With r2SCAN, we obtain for NiCu2 (Immm) an average Fermi velocity of 5.090 10⁵ m/s.
With PBE+D3(BJ), we obtain for SrAl4 (I4/mmm, #139) (+3% uniaxial deformation along [001]) (remark: doubtful) a density of electronic states g(E) within roughly 0.2 eV on either side of the Fermi level of 0.252 states/eV per atom.